Calculated properties

According to PBEsol, Ba4Al6O13 (I-43m) (temperature: 300) has a lattice thermal conductivity κl parallel to c at T = 300 K from Boltzmann transport calculations with the PBEsol functional of 1.32 W/(m·K).

At the PBEsol level, AgAuGaAlTe4 (I-4) (temperature: 300) shows a lattice thermal conductivity κl parallel to c at T = 300 K from Boltzmann transport calculations with the PBEsol functional of 0.94 W/(m·K).

At the PBEsol level, monoclinic Tl₂AgAl₃Si₃O₁₂ (#9) (temperature: 300) shows a lattice thermal conductivity κl parallel to c at T = 300 K from Boltzmann transport calculations with the PBEsol functional of 1.07 W/(m·K).

At the PBEsol level, MgO (temperature: 300) shows a lattice thermal conductivity κl parallel to c at T = 300 K from Boltzmann transport calculations with the PBEsol functional of 53.65 W/(m·K). Experiment gives it a thermal conductivity of 38 W/(m K) (ceramic, 298 K).

At the PBEsol level, rhombohedral Ru₃IrSb₉Te₃ (#146) (temperature: 300, grain: 50) shows a lattice thermal conductivity κl parallel to c at T = 300 K from Boltzmann transport calculations with the PBEsol functional of 12.56 W/(m·K).

According to PBEsol, α-Al₂O₃ (temperature: 300) has a lattice thermal conductivity κl parallel to c at T = 300 K from Boltzmann transport calculations with the PBEsol functional of 36.66 W/(m·K). Experiment gives it a thermal conductivity of 36.8 W/(m K) (sapphire, single crystal, along c, 298 K, laser flash).

According to PBEsol, delafossite CuRhO2 (R-3m) (temperature: 300) has a lattice thermal conductivity κl parallel to c at T = 300 K from Boltzmann transport calculations with the PBEsol functional of 60.60 W/(m·K).

According to PBEsol, tetragonal ordered Mg₀.₅Zn₀.₅O (#115) (temperature: 300) has a lattice thermal conductivity κl parallel to c at T = 300 K from Boltzmann transport calculations with the PBEsol functional of 30.68 W/(m·K).

At the PBEsol level, tetragonal TlInTe₂ (#140) (temperature: 300) shows a lattice thermal conductivity κl parallel to c at T = 300 K from Boltzmann transport calculations with the PBEsol functional of 0.83 W/(m·K). Experimentally, TlInTe2 (I4/mcm) has a thermal conductivity of 0.5 W/(m K) (TlSe type).

According to PBEsol, tetragonal CuGaGe₂P₄ (#82) (temperature: 300) has a lattice thermal conductivity κl parallel to c at T = 300 K from Boltzmann transport calculations with the PBEsol functional of 48.28 W/(m·K).